Calculated properties

crystal & theory & result \\
\hline
homogeneous gas reaction TiBr₄ + H → TiBr₃ + HBr (abstraction by H) & ωB97X-D3(BJ) & Hirshfeld charge of Ti in the first product 0.40 e; H-Br bond length in the second product (bond formed by the reaction) 1.42 Å; second-product Mayer bond order for the newly created H–Br bond 0.99 \\
homogeneous gas reaction TiI₄ + H → TiI₃ + HI (abstraction by H) & ωB97X-D3(BJ) & Hirshfeld charge of Ti in the first product 0.28 e; H-I bond length in the second product (bond formed by the reaction) 1.61 Å; second-product Mayer bond order for the newly created H–I bond 0.99 \\
abstraction reaction TiCl₄ + SiCl₃ → TiCl₃ + SiCl₄ in the gas phase & ωB97X-D3(BJ) & Hirshfeld charge of Ti in the first product 0.49 e; Si-Cl bond length in the second product (bond formed by the reaction) 2.02 Å; second-product Mayer bond order for the newly created Si–Cl bond 1.25; charge on the silicon centre in the second product by Hirshfeld partitioning 0.34 e \\